With HSE06, we obtain for the F_O-Va_In complex in bixbyite In2O3 (charge -1, spin 1/2, on the In site with 6 O at a mean 2.19 Å, about C1 symmetry, nucleus: In with 6 O at 2.11 to 2.27 Å, 2.27 Å from the atom with the most spin) (remark: this charge is never the stable one; the isotropic part lacks core polarization) an A(¹¹⁵In) principal value (smallest in magnitude) of -57.1 MHz, an indium-115 hyperfine tensor eigenvalue with the second-largest absolute value of -59.3 MHz and a principal ¹¹⁵In hyperfine coupling constant of largest magnitude of -65.4 MHz.